Compound	Symmetry	System	Functional	Remark	Adsorption energy of Cl by r2SCAN [eV]
monoclinic B3Ni4	C2/c	slab: large	r²SCAN	−1.15 eV and −1.49 eV on other faces	-1.46